Sn3Se4TeS in Cm, lattice fixed to that of Pt3Se4TeS by N12-SX => computed band gap 0.00 eV
LiSr2AgO4 in P4/mmm by optB86b-vdW => volume 13.9 Å³/atom